Simulation summary

Within HSE06 ΔSCF on r2SCAN+rVV10 geometries, a surface Al atom (bonded to 3 O, and to C of the adsorbate; 0.1 Å below the adsorbate-free surface's top heavy atom) beside intact adsorbed GaMe3 on bare non-crystalline Al₂O₃ (adsorbate coverage of 0.90 per nm²) (remark: its lab check passed, but had no case like this; one small patch, and a learned potential made the glass; partly dissociated, with a bond stretched by over 18%; its calibration, in a metal, may not carry over; at best metastable, as a reacted form is lower) is found to have a core-level Al 2p3/2 binding energy (from the vacuum level of the adsorbate-free surface, calibrated to one measured line) of 79.22 eV.

A surface Al atom (bonded to 6 Al, and to Cl of the adsorbate; 0.4 Å above the adsorbate-free surface's top heavy atom; one of 2 alike) beside reacted Cl2 (split into 2 × Cl (on Al)) on clean (111) surface of aluminum (adsorbate coverage of 0.91 per nm²) was studied in PBEsol ΔSCF on r2SCAN+rVV10 geometries (remark: its lab check passed, but had no case like this; other products may be lower), where its core-level Al 2p3/2 binding energy (from the Fermi level, calibrated to one measured line) equals 73.02 eV and its core-level Al 2p3/2 binding-energy shift (relative to the substrate's own line) equals 0.38 eV.

An Al atom (bonded to 3 C, and to F of the surface) of intact adsorbed AlEt3 on β-Si₃N₄(0001) carrying 6.0 F nm⁻² and 6.0 NH nm⁻² (adsorbate coverage of 0.67 per nm²) was studied in HSE06 ΔSCF on r2SCAN+rVV10 geometries (remark: its lab check passed, but had no case like this; its calibration, in a metal, may not carry over; at best metastable, as a reacted form is lower), where its core-level Al 2p3/2 binding energy (from the vacuum level of the adsorbate-free surface, calibrated to one measured line) equals 77.62 eV.

A surface Al atom (bonded to 3 N, and to Cl of the adsorbate; 1.7 Å below the adsorbate-free surface's top heavy atom) beside reacted SiMe3Cl (split into C3H9Si (on F) and Cl (on Al)) on AlN(0001), with three F for every four top Al atoms (coverage 1.00 per nm²) was studied in HSE06 ΔSCF on r2SCAN+rVV10 geometries (remark: its lab check passed, but had no case like this; the slab has an unscreened polarization field; the slab's own field lowers the top's lines by roughly 0.55 eV against the substrate's; its calibration, in a metal, may not carry over; other products may be lower), where its core-level Al 2p3/2 binding energy (from the vacuum level of the adsorbate-free surface, calibrated to one measured line) equals 79.96 eV.